Calculated properties

Crystal & Space group & Functional & Result \\
\hline
Cu$_2$CdSiTe$_2$S$_2$ & C2 & DFT (r2SCAN) & refractive index n for polarisation along θ = 50° from z, φ = 180° from x 2.893; refractive index for light polarized along the b axis 2.958; refractive index n for polarisation along θ = 40° from z, φ = 0° from x 3.018 \\
Ag2ZnSnS4 & I-4 & DFT (r2SCAN) & ordinary index of refraction n$_o$ (E ⊥ c) 2.607; n (E ∥ c) 2.587 \\